DFT results

ordered Cd₀.₂₅Hg₀.₂₅Zn₀.₅S (space group No. 6) was studied in GW (G₀W₀@PBEsol), where its calculated E_g equals 1.76 eV. Bi2 Ca1 Sr2 (space group No. 36) (+2% (001) biaxial strain) was studied in optB86b-vdW (remark: doubtful: the gap is so narrow that the bands may be crossed or inverted), where its calculated E_g equals 0.03 eV. Ca1 F6 Os1 (space group No. 166) was studied in LDA, where its calculated E_g equals 0.00 eV. Nb4Ir4Ga2BiSb (space group I-4) (+4.5% shear strain between [110] and [001]) was studied in vdW-DF2, where its calculated E_g equals 0.27 eV. ordered AgCl₀.₅I₀.₂₅Br₀.₂₅ (space group No. 5) was studied in GW (G₀W₀@HSE06), where its calculated E_g equals 2.97 eV. Within rVV10, Ba2 Hf1 O4 (space group No. 139) is found to have a calculated E_g of 3.30 eV. Within HSE06, Ag1 Cs1 Se1 (space group No. 63) is found to have a calculated E_g of 2.70 eV. Within DD-r²SCANH, Hf1 Mn1 O9 Sr3 Ti1 (space group No. 156) (at the lattice parameters of Ba₃HfTiMnO₉) is found to have a calculated E_g of 3.15 eV. Cr3Mo3Si2 (space group R-3) was studied in optPBE-vdW, where its calculated E_g equals 0.00 eV. arsenic dioxide (space group No. 141) was studied in mTASK, where its calculated E_g equals 0.00 eV. Within PBEsol, Cr1 Pt5 (space group No. 123) (-1% (001) biaxial strain) is found to have a calculated E_g of 0.00 eV. Within LDA, Ag2 Al1 F6 Na1 (space group No. 225) (under 6 GPa) is found to have a calculated E_g of 1.93 eV. C4H16Cl4FeN2 (space group P21/c) (at 0.5 GPa) was studied in HSE06+D3(BJ), where its calculated E_g equals 3.66 eV. ordered CsCaAs₀.₂₅P₀.₂₅Sb₀.₅ (space group No. 40) was studied in B3LYP, where its calculated E_g equals 2.64 eV. Within TM, Ga1 Nb4 Te8 (space group No. 216) is found to have a calculated E_g of 0.00 eV. CrPd5As (space group P4/mmm) was studied in WC (remark: not the ground state), where its calculated E_g equals 0.00 eV. Within evGW0@r²SCAN, a sheet of WMoS3Se (+2% uniaxial strain in its plane, at right angles to a shortest lattice vector) is found to have a calculated E_g of 2.65 eV. In1 N1 Zr2 (space group No. 194) (-1.6% (0001) biaxial strain) was studied in HISS, where its calculated E_g equals 0.00 eV. antimony(III) bromide (space group No. 162) was studied in HSE06, where its calculated E_g equals 2.76 eV. N3 Sc2 (space group No. 164) (at the lattice parameters of U₂N₃) was studied in LDA, where its calculated E_g equals 0.00 eV. ordered Cs₂Rb₀.₅K₀.₅Bi (space group No. 189) was studied in BEEF-vdW, where its calculated E_g equals 0.00 eV. Hg2 Li1 Mg3 (space group No. 123) was studied in OFR2, where its calculated E_g equals 0.00 eV. Within HSE06, Al9Tl3N2 (space group P-3m1) is found to have a calculated E_g of 0.00 eV. Within BEEF-vdW, Ag1 Co1 W2 (space group No. 25) (under 4 GPa) is found to have a calculated E_g of 0.00 eV. Co1 Hf3 Ir1 Si4 (space group No. 8) was studied in rMS-RPBEl, where its calculated E_g equals 0.00 eV. Within LDA+U, MnF3 (space group Pm-3m) is found to have a calculated E_g of 0.00 eV. Within HSE06, Ga2 In1 N2 Sb1 (space group No. 156) (at the lattice parameters of InAl₂N₂Sb) is found to have a calculated E_g of 0.00 eV. Within DD-PBE0, Br6 Cs2 Hg1 Pd1 (space group No. 139) (uniaxial strain ∥ [100]: -3%) is found to have a calculated E_g of 2.47 eV. Co2 Cu3 Ni2 (space group No. 44) was studied in HSE06, where its calculated E_g equals 0.00 eV. Cs1 Te4 Tl1 Y2 (space group No. 187) was studied in PBEsol, where its calculated E_g equals 0.83 eV. Al1 C1 Fe1 Sc2 (space group No. 123) (under 12 GPa) was studied in HSE06, where its calculated E_g equals 0.00 eV. Within r²SCAN0, ScGaNb2O8 (space group P-1) (+1.5% biaxial strain in the (010) plane) is found to have a calculated E_g of 5.83 eV.